With DFT (r2SCAN), we obtain for Al5As3S3 (Pmm2) (at a temperature of 600 K) a frequency below which phonons contribute 50% of κL in 100 nm grains of 78 cm^-1 and a frequency below which phonons contribute 90% of κL in 100 nm grains of 148 cm^-1. Calculations on Na2GeS3 (P21/c) (at 300 K) with DFT (r2SCAN) yield a percentage ratio of third-order to harmonic forces under classical thermal sampling of 20, a 4ph percentage of the scattering rate of heat-carrying modes of 12 and a tunnelling contribution as a percentage of thermal conductivity of 22. Calculations on CuAlCl4 (P-42c) (at a temperature of 300 K) with DFT (r2SCAN) yield a percentage ratio of third-order to harmonic forces under classical thermal sampling of 22, a 4ph percentage of the scattering rate of heat-carrying modes of 29 and a tunnelling contribution as a percentage of thermal conductivity of 25. Calculations on KY(SeO3)2 (Pnma) with DFT (r2SCAN) yield a Fröhlich coupling constant α for holes of 6.88 and an average energy of the polar longitudinal-optic modes of 45 meV. With DFT (r2SCAN), we obtain for Mg14CdZnO16 (P4/mmm) (at a temperature of 300 K) a phononic part of the thermal conductivity for heat flow along the crystallographic a axis of 16 W m⁻¹ K⁻¹, a lattice thermal conductivity along [010] of 16 W m⁻¹ K⁻¹ and a lattice thermal conductivity κl in the c direction of 16 W m⁻¹ K⁻¹. Calculations on free carriers (electrons) in Sr2Bi2O2Te3 (C2/m) with r2SCAN with spin–orbit coupling (remark: The undoped crystal's own electrons and holes change the coefficient by 10 μV/K or more up to 10¹⁸ per cm³ at 600 K and up to 10¹⁹ at 900 K, and the second set's often at heavier doping and lower temperature too. Those values, of which some even have their sign reversed, hang on the gap, and on giving electrons and holes the same relaxation time. r2SCAN usually makes a gap too narrow. HSE06 gives these bands a gap of 0.84 eV) yield a thermopower at 600 K for a doping level of 1e+18 cm⁻³ of -672 uV/K, a thermopower at 600 K for a doping level of 1e+19 cm⁻³ of -495 uV/K, a thermopower at 600 K for a doping level of 1e+20 cm⁻³ of -302 uV/K and a thermopower at 600 K for a doping level of 1e+21 cm⁻³ of -123 uV/K. With HSE06 with spin–orbit coupling, we obtain for α-TiNBr (Pmmn) a σ/τ at zero doping and T = 900 K of 0.00043 ×10¹⁸ per Ω m s. Calculations on CoNiAs (Amm2) with DFT (r2SCAN) yield a NN Ni–As separation of 2.26 Å and a NN Co–As separation of 2.41 Å. With HSE06 with spin–orbit coupling, we obtain for holes in AsOF (Cc) a thermopower at 900 K for a doping level of 1e+18 cm⁻³ of 767 uV/K, a thermopower at 900 K for a doping level of 1e+19 cm⁻³ of 569 uV/K, a thermopower at 900 K for a doping level of 1e+20 cm⁻³ of 371 uV/K and a thermopower at 900 K for a doping level of 1e+21 cm⁻³ of 177 uV/K. With DFT (r2SCAN), we obtain for RbBiF6 (R-3) a square root of the per-axis mean-square displacement (MSD) of Rb at 0 K of 0.056 Å, a square root of the per-axis mean-square displacement (MSD) of Bi at 0 K of 0.038 Å and a square root of the per-axis mean-square displacement (MSD) of F at 0 K of 0.077 Å. Calculations on TlCr3S5 (C2/m) (at 300 K) with DFT (r2SCAN) yield a phononic part of the thermal conductivity for heat flow along the crystallographic a axis of 1.2 W m⁻¹ K⁻¹, a lattice thermal conductivity along [010] of 6.2 W m⁻¹ K⁻¹ and a lattice thermal conductivity κl in the c direction of 1.9 W m⁻¹ K⁻¹. With DFT (r2SCAN), we obtain for CsNp(PO4)2 (P-3) a square root of the per-axis mean-square displacement (MSD) of Cs at 0 K of 0.052 Å, a square root of the per-axis mean-square displacement (MSD) of Np at 0 K of 0.032 Å, a square root of the per-axis mean-square displacement (MSD) of P at 0 K of 0.045 Å and a square root of the per-axis mean-square displacement (MSD) of O at 0 K of 0.067 Å. With DFT (r2SCAN), we obtain for Ba4CuNb3O12 (Im-3m) (remark: has imaginary modes) a minimum phonon frequency (negative if imaginary) of -199 cm^-1. Calculations on Li3GaSiO5 (Pna21) with DFT (r2SCAN) (remark: signs depend on the cell's orientation) yield a piezoelectric strain tensor component d15 of -4.7 pC/N, a piezoelectric strain tensor component d24 of -4.5 pC/N, a piezoelectric strain tensor component d31 of -3.4 pC/N, a piezoelectric strain tensor component d32 of -4.3 pC/N and a piezoelectric strain tensor component d33 of 8.4 pC/N. Calculations on Cs3B6H12S4Br (P63mc) with DFT (r2SCAN) yield an avg. on-site spring constant k of Cs of 22 N/m, an avg. on-site spring constant k of B of 415 N/m, an avg. on-site spring constant k of H of 147 N/m, an avg. on-site spring constant k of S of 282 N/m and an avg. on-site spring constant k of Br of 25 N/m. With DFT (r2SCAN), we obtain for BaGa(BO3)F2 (P63/m) an average phonon frequency of the Ba atoms of 94 cm^-1, an average phonon frequency of the Ga atoms of 252 cm^-1, an average phonon frequency of the B atoms of 910 cm^-1, an average phonon frequency of the O atoms of 526 cm^-1 and an average phonon frequency of the F atoms of 259 cm^-1. Calculations on sylvite (KCl) with r2SCAN+rVV10 yield an average phonon frequency of the K atoms of 121 cm^-1 and an average phonon frequency of the Cl atoms of 125 cm^-1. Calculations on NaP (P212121) with DFT (r2SCAN) yield a high-frequency edge of the phonon DOS of 404 cm^-1, an ωLO,max at Γ of 397 cm^-1, a DOS-weighted average phonon frequency ωav of 196 cm^-1, a ΘD from the first moment of the phonon DOS of 375 K, a maximum phonon gap width Δω_max of 60 cm^-1 and a zero-point energy of 36.4 meV atom⁻¹. With DFT (r2SCAN), we obtain for NiAs-type MgSe (P63/mmc) (at 600 K) a median free path of the heat carriers of 5.1 nm, a median heat-carrier speed of 2.8 km s⁻¹ and a κ-weighted median phonon relaxation time of 1.8 ps. Calculations on C16H12N2O2 (P-1) with r2SCAN+rVV10 yield a phonon contribution to the Helmholtz free energy (T = 50 K) of 211 meV atom⁻¹, a phonon contribution to the Helmholtz free energy (T = 100 K) of 210 meV atom⁻¹, a phonon contribution to the Helmholtz free energy (T = 200 K) of 205 meV atom⁻¹, a phonon contribution to the Helmholtz free energy (T = 298 K) of 198 meV atom⁻¹, a phonon contribution to the Helmholtz free energy (T = 600 K) of 157 meV atom⁻¹ and a phonon contribution to the Helmholtz free energy (T = 1000 K) of 67 meV atom⁻¹. Calculations on VNiSi (Pnma) with DFT (r2SCAN) yield a square root of the per-axis mean-square displacement (MSD) of V at 298 K of 0.065 Å, a square root of the per-axis mean-square displacement (MSD) of Ni at 298 K of 0.061 Å and a square root of the per-axis mean-square displacement (MSD) of Si at 298 K of 0.063 Å. With DFT (r2SCAN), we obtain for KSrBe2(BO3)2F (P63/m) a √⟨u_c²⟩ of K at 298 K of 0.105 Å, a square root of the mean-square displacement (MSD) of K along an axis normal to c at 298 K of 0.112 Å, a √⟨u_c²⟩ of Sr at 298 K of 0.084 Å, a square root of the mean-square displacement (MSD) of Sr along an axis normal to c at 298 K of 0.098 Å, a √⟨u_c²⟩ of Be at 298 K of 0.096 Å and a square root of the mean-square displacement (MSD) of Be along an axis normal to c at 298 K of 0.076 Å. With DFT (r2SCAN), we obtain for TiFeIrAl (F-43m) (at a temperature of 600 K) a κL of 13 W m⁻¹ K⁻¹, a lattice thermal conductivity κl in the absence of isotopic disorder of 13 W m⁻¹ K⁻¹, a κ_lat (grain size 100 nm) of 8.4 W m⁻¹ K⁻¹, a lattice contribution to the thermal diffusivity of 4.2 mm²/s, a CV per unit volume of 3.05 MJ/(m³ K) and a specific-heat-weighted anharmonic phonon linewidth in percent of frequency of 0.62. Calculations on Rb3MgH5 (I4/mcm) with DFT (r2SCAN) yield a √⟨u_c²⟩ of Rb at 298 K of 0.171 Å, a square root of the mean-square displacement (MSD) of Rb along an axis normal to c at 298 K of 0.168 Å, a √⟨u_c²⟩ of Mg at 298 K of 0.130 Å, a square root of the mean-square displacement (MSD) of Mg along an axis normal to c at 298 K of 0.153 Å, a √⟨u_c²⟩ of H at 298 K of 0.239 Å and a square root of the mean-square displacement (MSD) of H along an axis normal to c at 298 K of 0.246 Å.